Computed values

Q: What does DFT-PBEsol give for LaLuO₃ (Pnma) ((010)-plane biaxial strain: +1.6%, cell clamped out of plane)?
A: The mean electron effective mass is 2.03 m_e.

Q: What does PBE+D3 give for Al₂AsP (P3m1) ((11-20) in-plane biaxial strain of -3%)?
A: The mean electron effective mass is 0.34 m_e.

Task: estimate the DFT-PBE result for HfI₈Ti (P2) (under uniaxial strain of +1% in the [100] direction) (remark: doubtful).
Answer: mean electron effective mass 2.33 m_e

Task: estimate the DFT-r2SCAN result for cubic BaO₃Ti (Pm-3m) ((001)-plane biaxial strain: -4.5%, cell clamped out of plane).
Answer: mean electron effective mass 0.56 m_e
Experiment gives BaO3Ti (P4mm) an electron mass of 6.5 m_e (n-type).

Q: What does DFT-PBEsol give for Na₆OS₅ (P31m) ((0001) in-plane biaxial strain of +1.2%)?
A: The mean electron effective mass is 0.34 m_e.

Q: What does DFT-r2SCAN give for N₂SZr₂ (P6₃/mmc)?
A: The mean electron effective mass is 0.43 m_e.

Q: What does DFT-PBE give for a freestanding sheet of Br₄CdPb (in-plane εxx = εyy = +0.5%)?
A: The mean electron effective mass is 0.54 m_e.

Task: estimate the DFT-PBE result for WMoO6 (Pmma) (remark: doubtful: the gap is so narrow that the bands may be inverted).
Answer: mean electron effective mass 0.23 m_e

Task: estimate the DFT (LDA) result for cubic CsPbF3 (Pm-3m).
Answer: mean electron effective mass 0.41 m_e

Q: What does DFT-r2SCAN give for Mg₂O₃Zn (P3m1) ((0001)-plane biaxial strain: -2.4%, cell clamped out of plane)?
A: The mean electron effective mass is 0.34 m_e.

Q: What does DFT-r2SCAN give for AsIn₃P₂ (I-4m2) ((100) in-plane biaxial strain of -0.8%)?
A: The mean electron effective mass is 0.05 m_e.

Q: What does DFT-r2SCAN give for KScHf2O6 (Amm2) (remark: doubtful)?
A: The mean electron effective mass is 2.22 m_e.

Task: estimate the DFT-PBE result for Al₃As₄In (R3m) ((0001) in-plane biaxial strain of -1.6%).
Answer: mean electron effective mass 0.08 m_e

Task: estimate the PBE+D3(BJ) result for NaAuCl2 (P3m1) (remark: doubtful: the gap is so narrow that the bands may be inverted).
Answer: mean electron effective mass 0.12 m_e

Task: estimate the DFT-r2SCAN result for matlockite-type ClFSr.
Answer: mean electron effective mass 0.55 m_e

Q: What does DFT-r2SCAN give for C₂Na₂Pt (P-3m1)?
A: The mean electron effective mass is 0.15 m_e.

Task: estimate the DFT-PBE result for Cl₆CsKTe (F-43m) (under uniaxial strain of -1% in the [110] direction) (remark: doubtful).
Answer: mean electron effective mass 0.67 m_e

Q: What does r2SCAN+rVV10 give for ScInSi2O7 (C2) (+2% biaxial strain in the (010) plane)?
A: The mean electron effective mass is 0.51 m_e.

Task: estimate the DFT-PBE result for BiO₆Sr₂Ta (Pmm2) (8 GPa) (remark: doubtful).
Answer: mean electron effective mass 1.36 m_e

Task: estimate the DFT-PBE result for NaLiC2 (C2/c) (remark: doubtful).
Answer: mean electron effective mass 0.91 m_e

Task: estimate the DFT-PBE result for InO₄RbSi (P6₃).
Answer: mean electron effective mass 0.47 m_e

Q: What does DFT-PBE give for trigonal Te (P3121) (+1% biaxial strain in the (0001) plane) (remark: doubtful: the gap is so narrow that the bands may be inverted)?
A: The mean electron effective mass is 0.06 m_e.
Experimentally, unstrained Te (P3121) has an electron mass of 0.08 m_e (density-of-states).

Q: What does DFT-PBEsol give for Mg₃O₈Zn₅ (P3m1) ((11-20) in-plane biaxial strain of +2%)?
A: The mean electron effective mass is 0.23 m_e.

Task: estimate the DFT-PBEsol result for AlInN₂ (Cm).
Answer: mean electron effective mass 0.16 m_e